* Bi3Sb5O4S8 (Imm2): HSE06+D3(BJ) (remark: doubtful: it includes the strain energy of another functional's geometry) mixing energy relative to Bi2OS2 and Sb2OS2 in the P4/nmm structure -12.45 meV per atom